DFT results

A surface Ru atom (bonded to 9 Ru, and to Br of the adsorbate; level with the adsorbate-free surface's top heavy atom; one of 4 alike) beside intact adsorbed HfBr4 on uncovered (0001) face of ruthenium (coverage 0.99 per nm²) was studied in r2SCAN+rVV10, where its shortest bond length Ru-Ru equals 2.56 Å, its longest bond length Ru-Ru equals 2.75 Å and its bond length Ru-Br (to the adsorbate) equals 2.79 Å.